Simulation summary

At the LDA level, CaAu₂Al (space group P6₃/mmc) (remark: doubtful: it includes the strain energy of another functional's geometry) shows a ΔH_f of -0.68 eV atom⁻¹.

At the PET-OMat-S (machine-learned potential) level, Cd2Zn3S4Se (space group Imm2) shows a ΔH_f of -0.72 eV atom⁻¹.

At the r²SCAN level, Cs₃RbAu₄O₄ (space group Imm2) shows a ΔH_f of -0.94 eV atom⁻¹.

According to LDA, Ag2CdI4 (space group I-42m) (remark: doubtful: it includes the strain energy of another functional's geometry) has a ΔH_f of -0.57 eV atom⁻¹.

At the TPSS level, Ta₅Nb₃C₄ (space group Cm) (remark: doubtful: it includes the strain energy of another functional's geometry) shows a ΔH_f of -0.64 eV atom⁻¹.

At the MACE-MPA-0 (machine-learned potential) level, Y2Pt2Pd4B (space group I4/mmm) shows a ΔH_f of -0.93 eV atom⁻¹.

At the PBEsol level, La4N2O (space group R-3m) shows a ΔH_f of -1.68 eV atom⁻¹.

At the HSE06 level, Au₄In₃Sb (space group Pmm2) shows a ΔH_f of -0.17 eV atom⁻¹.

According to MACE-MPA-0 (machine-learned potential), Cr3N2 (space group R-3c) has a ΔH_f of -0.45 eV atom⁻¹.

According to BEEF-vdW, Hf₂Zr₂V₃Fe₃W₂ (space group R3m) (remark: doubtful: it includes the strain energy of another functional's geometry) has a ΔH_f of -0.12 eV atom⁻¹.

According to r2SCAN-L, InAl₂Ga₂BP₆ (space group Cm) (remark: doubtful: it includes the strain energy of another functional's geometry) has a ΔH_f of -0.39 eV atom⁻¹.

According to HSE06, Ti₄N₃ (space group I4/mmm) has a ΔH_f of -1.66 eV atom⁻¹.

According to r2SCAN+SOC, Hf₄Cu₄Ge₂Si₂BiSb₃ (space group Fmm2) (remark: doubtful: it includes the strain energy of another functional's geometry) has a ΔH_f of -0.27 eV atom⁻¹.

According to TM, a two-dimensional structure of Tl₄ZrSe₄ (space group C2/m) (layer number N = 1) (remark: doubtful: it includes the strain energy of another functional's geometry) has a ΔH_f of -0.63 eV atom⁻¹.

At the r2SCAN+SOC level, ZrTi₆N₇ (space group I4/mmm) shows a ΔH_f of -1.91 eV atom⁻¹.

According to HSE06, Zr₂MoN₃ (space group C2/m) (remark: doubtful: it includes the strain energy of another functional's geometry) has a ΔH_f of -1.31 eV atom⁻¹.

At the vdW-DF-cx level, BaSrGe₄Sb₄ (space group P2/m) shows a ΔH_f of -0.37 eV atom⁻¹.

According to r2SCAN+SOC, La₂AgSn₂ (space group P4/mbm) (remark: doubtful: it includes the strain energy of another functional's geometry) has a ΔH_f of -0.69 eV atom⁻¹.

According to r²SCAN, V₂Pd₃ (space group I4/mmm) has a ΔH_f of -0.23 eV atom⁻¹.

According to PBEsol, chalcopyrite AgAlS2 (space group I-42d) has a ΔH_f of -0.76 eV atom⁻¹.

According to SG4, BiSbSe₃ (space group Pmn2₁) (remark: doubtful: it includes the strain energy of another functional's geometry) has a ΔH_f of -0.30 eV atom⁻¹.

According to r²SCAN, TaCo₆Ge₆ (space group P6/mmm) has a ΔH_f of -0.07 eV atom⁻¹.

According to PBEsol, Ta3W2Mo (space group P2/m) has a ΔH_f of -0.07 eV atom⁻¹.

At the r2SCAN+rVV10 level, Y₆CoCu₅ (space group Immm) (remark: doubtful: it includes the strain energy of another functional's geometry) shows a ΔH_f of -0.19 eV atom⁻¹.

According to HSE06, FeNiB (space group Pnma) (remark: doubtful: it includes the strain energy of another functional's geometry) has a ΔH_f of -0.20 eV atom⁻¹.

According to rVV10, a two-dimensional structure of NbV₃Te₈ (space group R3̄m) (layer number N = 1) has a ΔH_f of -0.15 eV atom⁻¹.

At the PBEsol level, Ba₂YSnO₆ (space group Fm3̄m) shows a ΔH_f of -2.59 eV atom⁻¹.

At the PBEsol level, CdAt2 (space group P-3m1) (remark: doubtful: it includes the strain energy of another functional's geometry) shows a ΔH_f of -0.58 eV atom⁻¹.

At the GAM level, Pb3ZnSSe3 (space group Amm2) (remark: doubtful: it relaxed to a cell whose proportions differ from the given one's by over 8%) shows a ΔH_f of -0.41 eV atom⁻¹.

At the r²SCAN level, Cu₅AgSn₂Sb₂ (space group Pm) shows a ΔH_f of 0.14 eV atom⁻¹.

According to HSE06, B19 MoRh (space group Pmma) (remark: doubtful: it includes the strain energy of another functional's geometry) has a ΔH_f of -0.22 eV atom⁻¹.

According to PET-OMat-S (machine-learned potential), Ag4Zn4AlGa3Te12 (space group P1) has a ΔH_f of -0.35 eV atom⁻¹.